Computed values

rhombohedral intermetallic Ba₂GaAl (R3m), +1.5% equibiaxial strain in (0001) by SCAN -> density of states within about 0.2 eV of the Fermi energy 0.499 states/eV per atom
rhombohedral intermetallic IrCu (R3̄m) by BEEF-vdW -> heat of formation 0.1 eV atom⁻¹
zinc-blende SnC by DFT (PBEsol) -> aggregate shear-wave velocity VS 3.596 km s⁻¹, Debye temperature derived from elastic moduli 471.2 K
chalcopyrite MgGeSb₂ by HSE06 hybrid DFT -> computed bandgap 0.9 eV
cubic intermetallic Mo₆PtRh (Pm3̄) by PET-OMAD-S (machine-learned potential) -> polycrystalline shear modulus in the Voigt-Reuss-Hill approximation 91.57 GPa, modulus of elasticity (Hill average) 246.3 GPa, elastic stiffness constant C11 458.5 GPa, elastic stiffness constant C12 167.7 GPa, elastic stiffness constant C44 66.60 GPa, Hill-averaged Poisson ratio 0.345
tetragonal scandium hafnium tin carbide Sc₂HfSnC (P4/mmm) by DFT (PBEsol) -> elastic stiffness constant C33 303.8 GPa, elastic stiffness constant C44 78.58 GPa, Drude ħω_p (rms average over x, y and z) 3.641 eV, ħω_p,ab 3.603 eV, unscreened plasma frequency along c 3.718 eV, ρ0λ averaged over transport directions 15.80 10⁻¹⁶ Ω m²
NaScSe2 (R-3m) by mBEEF -> cell volume per atom 23 Å³/atom
hexagonal HfTiCSb (P6̄m2) by PET-OMat-S (machine-learned potential) -> elastic stiffness constant C44 83.52 GPa, Hill-averaged Poisson ratio 0.288, longitudinal wave velocity of the polycrystalline aggregate 4.942 km s⁻¹, aggregate shear-wave velocity VS 2.695 km s⁻¹, Debye temperature derived from elastic moduli 352.8 K